First-principles data

Task: estimate the RPBE//r2SCAN+rVV10 result for a neutral Cd atom on Ga's site in H-covered GaP(001)-2×2 (one H on each dimer, 1.18 nm² cell) (remark: r2SCAN+rVV10 missed its lab check).
Answer: segregation energy from the tenth atomic layer to the second atomic layer (negative if favourable) -0.54 eV, segregation energy from the tenth atomic layer to the fourth atomic layer (negative if favourable) -0.44 eV, segregation energy from the tenth atomic layer to the sixth atomic layer (negative if favourable) -0.01 eV and segregation energy from the tenth atomic layer to the eighth atomic layer (negative if favourable) -0.08 eV